First-principles data

r²SCAN+rVV10 gives LaOTe2 (Cmcm) a volume of 27 A^3/atom. GGA-PBEsol predicts that Ti2MoC2O (P63/mmc) has a total magnetic moment per atom of 0.0 Bohr magnetons per atom. r²SCAN gives Cs2TlP7 (Cm) a r2SCAN electronic dielectric constant of 5.68. r²SCAN with the gap of HSE06, with independent particles predicts that bismuth scandate (Pnma) has an Im(ñ) of the film at 365 nm of 0.00 and a n (film, λ = 365 nm) of 2.68. HSE predicts that silicon telluride (Cm) has a calculated min. direct gap of 2.65 eV, a calculated density of 3.58 g/cm3 and an energy relative to competing phases of 11 meV/atom. Measurements on Si2Te3 (P-31c) find a band gap of 2.2 eV. Measurements on Si2Te3 (hexagonal, P-31c) find a density of 4.5 g/cm³. r²SCAN+U with independent particles and r²SCAN+U's gap, at long wavelengths predicts that Ta2V4O9 (R-3c) has a long-wavelength birefringence in the independent-particle approximation of 0.095 and an index of refraction n(λ → ∞) at the independent-particle level of 2.83. r²SCAN+rVV10 gives Hg2SbAs (Pca21) a formation energy from the elements of 0.0 eV/atom. r²SCAN gives SrLaCeN3 (P3m1) a bulk modulus B0 of 121 GPa.